Simulation summary

At the r2SCAN with HSE06's shift level, a-Ge–Sb–Se (16 at.% Ge, 16 at.% Sb and 68 at.% Se) (remark: a learned potential made the glass) shows a refractive index at 1550 nm of 2.727.

At the r2SCAN with HSE06's shift level, a-Sb–Te–Se (32 at.% Sb, 50 at.% Te and 18 at.% Se) (remark: a learned potential made the glass) shows a refractive index at 1550 nm of 4.558.

At the r2SCAN with HSE06's shift level, amorphous As36S64 (remark: a learned potential made the glass) shows a refractive index at 1550 nm of 2.400.

According to r2SCAN with HSE06's shift, a-Ge–Te–Se (33 at.% Ge, 35 at.% Te and 32 at.% Se) (remark: a learned potential made the glass) has a refractive index at 1550 nm of 3.550.

According to r2SCAN with HSE06's shift, a-Ge–Te–S (38 at.% Ge, 24 at.% Te and 38 at.% S) (remark: a learned potential made the glass) has a refractive index at 1550 nm of 3.035.

According to r2SCAN with HSE06's shift, amorphous Ge37Se63 (remark: a learned potential made the glass) has a refractive index at 1550 nm of 2.661.

According to r2SCAN with HSE06's shift, amorphous Ge18Te82 (remark: a learned potential made the glass) has a refractive index at 1550 nm of 4.425.

At the r2SCAN with HSE06's shift level, a-Ga–Ge–Te (14 at.% Ga, 22 at.% Ge and 64 at.% Te) (remark: a learned potential made the glass) shows a refractive index at 1550 nm of 3.913.

According to r2SCAN with HSE06's shift, a-Si–Se (27 at.% Si and 73 at.% Se) (remark: a learned potential made the glass) has a refractive index at 1550 nm of 2.149.

According to r2SCAN with HSE06's shift, amorphous Sb48In12Te40 (remark: a learned potential made the glass) has a refractive index at 1550 nm of 5.515.

At the r2SCAN with HSE06's shift level, a-In–Se (11 at.% In and 89 at.% Se) (remark: a learned potential made the glass) shows a refractive index at 1550 nm of 2.799.

According to r2SCAN with HSE06's shift, a-Ge–Sb–Te (18 at.% Ge, 20 at.% Sb and 62 at.% Te) (remark: a learned potential made the glass) has a refractive index at 1550 nm of 4.845.

According to r2SCAN with HSE06's shift, a-Ga–As–Te (11 at.% Ga, 50 at.% As and 39 at.% Te) (remark: a learned potential made the glass) has a refractive index at 1550 nm of 4.183.

At the r2SCAN with HSE06's shift level, a-Ge–Sb–Te–Se (25 at.% Ge, 17 at.% Sb, 14 at.% Te and 44 at.% Se) (remark: a learned potential made the glass) shows a refractive index at 1550 nm of 3.353.

At the r2SCAN with HSE06's shift level, a-Ge–Te–Se (45 at.% Ge, 50 at.% Te and 5 at.% Se) (remark: a learned potential made the glass) shows a refractive index at 1550 nm of 4.711.

At the r2SCAN with HSE06's shift level, amorphous Ge11Te89 (remark: a learned potential made the glass) shows a refractive index at 1550 nm of 4.910.